First-principles data

Crystal, System, Functional, Remark, Result
a-In–Ga–Zn–O with cation ratio In:Ga:Zn = 1:1:4, "Zn atom (bonded to 4 O; 3.80 Å from the defect) at an O vacancy with one H 3.8 Å away (charge -1; as H on metal; the missing O was bonded to 1 In, 1 Ga and 2 Zn; the metals nearest to the vacant site are Zn at 1.6 Å, In at 1.6 Å, Zn at 2.1 Å, Zn at 2.4 Å and Ga at 2.9 Å)", r2SCAN, "not checked against measurements; a learned potential made the glass; it may ionize in a larger cell; metals trap two of the electrons, and in HSE06 such forms are almost never as stable as charge +1; without the cell's charged background, about 0.2 eV higher per unit of positive charge; with the core hole its sign may differ", "initial-state chemical shift of the Zn 1s binding energy from its mean in the defect-free film 0.15 eV; Zn 1s BE shift (initial state only, same atom, defective minus pristine) 0.15 eV"
metathesis reaction Ti(CH3)Cl3(g) + SiH3N(CH3)2(g) → Ti(N(CH3)2)(CH3)Cl2(g) + SiH3Cl(g), -, PW6B95-D3(BJ)//ωB97X-D3(BJ), not checked against measurements, enthalpy barrier at 298 K with respect to the free reactants on the singlet potential energy surface 26.5 kJ/mol